Calculated properties

Calculations on 4H-Ag (+2.4% axial strain along [11-20] at fixed cross-section) with HSE yield a density of states within about 0.2 eV of the Fermi level of 0.242 states/eV per atom, a mean Fermi velocity of 14.77 10⁵ m/s, an energy relative to the unstrained cell of 3.702 meV/atom and a uniaxial stress, positive in tension of 2.735 GPa.
Calculations on TiCu<sub>2</sub>Zn (space group F-43m, No. 216) with LAK yield a density of states within about 0.2 eV of the Fermi level of 0.424 states/eV per atom and a mean Fermi velocity of 3.947 10⁵ m/s.